Calculated properties

Cd5S3SeTe (R3m); Stillinger-Weber (force field); Voigt–Reuss–Hill shear modulus: 32.39 GPa; VRH Young's modulus: 81.30 GPa; elastic modulus C11: 99.95 GPa; elastic modulus C12: 33.71 GPa; elastic modulus C13: 31.11 GPa; elastic modulus C33: 106.3 GPa